We ran DFT-PBEsol on Nb4AsP3 (C2) (+1.5% biaxial strain in the (010) plane) and found that its strain energy is 8.059 meV atom⁻¹ and its mean in-plane stress σ∥ (positive = tensile) is 5.513 GPa.
When PtS2 (P-3m1) (-1.6% biaxial strain in the (0001) plane) is calculated with r²SCAN+D3(BJ)-ATM (remark: doubtful: it relaxed to a cell whose proportions differ from the given one's by over 8%), the strain energy is 6.586 meV atom⁻¹ and the mean in-plane stress σ∥ (positive = tensile) is -3.456 GPa.